{"compound": "interstitial C near the interface of Al2O3 on 4H-SiC(0001)", "system": "0.6 Å into the amorphous Al2O3 from interface 2, the C face, (000-1), of 4H-SiC against Al2O3, bonded to 1 C + 1 O at charge +2, bonded to 1 Al + 1 C + 1 O at charge -4", "method": "r2SCAN", "remark": "one site in one model; includes a wider rearrangement of the stack; not converged with the cell's size; the same calculation in HSE06 missed its lab check", "effective correlation energy U_eff at charge state -1 [eV]": -1.70, "effective correlation energy U_eff at charge state -2 [eV]": 0.67, "effective correlation energy U_eff at charge state -3 [eV]": -0.28}